[DFT (PBEsol)] monoclinic Ba₃CaLa₂Nb₂O₁₂ [Pm]: atomic volume = 15.4 Å3/atom